Computed values

Within r2SCAN+rVV10, benzaldehyde adsorbed on amorphous SiO2 with 4.1 Si-CH3 per nm² (coverage 0.69 per nm², intact) (remark: one small patch, and a learned potential made the glass; at best metastable, as a reacted form is lower in r2SCAN+rVV10) is found to have a total Bader charge summed over the adsorbate atoms, net of nuclear charge of 0.02 e and a vacuum level shift upon adsorption of -0.14 eV.
Hf(NH<sub>2</sub>)Cl adsorbed on the Hf/N termination of HfN(100) was studied in rev-vdW-DF2 (remark: the program warned about an electronic state), where its q<sub>Bader</sub>(ads) equals -0.30 e, its Δφ on adsorption at 1.03 nm² per adsorbate equals 0.11 eV and its highest harmonic vibrational frequency of the adsorbate equals 3396 cm-1.
Within r2SCAN+rVV10, Al(NMe2)3 adsorbed on bare C54-TiSi2(001) (coverage 0.64 per nm², intact) (remark: the thin slab distorts; the surface is metastable, as it has a lower form) is found to have a total Bader charge summed over the adsorbate atoms, net of nuclear charge of -0.04 e and an adsorption-induced work function change of -0.62 eV.
Within r2SCAN+rVV10, SiCl<sub>4</sub> adsorbed on hydroxylated monoclinic ZrO<sub>2</sub>(001) with 7.5 × 10¹⁴ bridging OH per cm² (coverage 0.93 per nm², intact) is found to have a total Bader charge summed over the adsorbate atoms, net of nuclear charge of 0.07 e and a vacuum level shift upon adsorption of 0.51 eV.